Ga$_{4}$Se$_{3}$S (P6$_{3}$mc, #186)
functional: r2SCAN+rVV10 and r2SCAN
elastic stiffness C11: 108 GPa
elastic stiffness C12: 28.8 GPa
elastic stiffness C13: 10.2 GPa
elastic stiffness C33: 33.9 GPa
elastic stiffness C44: 9.3 GPa